Simulation summary

Q: What does r2SCAN+SOC give for Al_{Si} in V3C2Si (space group P6_3/mmc, No. 194) (1 in 8)?
A: The electronic DOS in a window of about ±0.4 eV centered on the Fermi energy is 0.635 states/eV per atom.

Q: What does r2SCAN give for Cu3Co(11-20) surface (space group P-6m2, No. 187) (3.7 Å film)?
A: The magnetization M is 0.46 Bohr magnetons per atom.

Task: estimate the PET-OMat-S (machine-learned potential) result for CaZr4Zn5 (space group P4/mmm).
Answer: heat of formation -0.26 eV per atom

Task: estimate the HISS result for BiNiO4(110) surface (space group I4_1md, No. 109) (4.7 Å film).
Answer: maximum spin magnetic moment on a single atom 0.960 Bohr magnetons

Q: What does HSE06+D3(BJ) give for Cd_{Sb} in Sb2STe2 (space group R-3m, No. 166) (1 in 14)?
A: The calculated width of the largest electronic gap close to E_F is 0.584 eV and the calculated energy separation between the highest filled and lowest empty states is 0.000 eV.

Task: estimate the HSE06 result for a (11-20)-oriented surface of Mo2C (dimolybdenum carbide) (space group R-3m, No. 166) (5.9 Å film).
Answer: calculated band gap 0.00 eV
Measurements on bulk Mo2C (hexagonal, L'3 type, P63/mmc) find a band gap of 0 eV (a metal, no gap).

Task: estimate the r2SCAN result for Rh2CoSe3S (space group R-3m, No. 166).
Answer: heat of formation -0.43 eV per atom

Task: estimate the PBEsol result for the (100) surface of SrInP (space group Pnma) (3.7 Å film).
Answer: calculated direct band gap 0.463 eV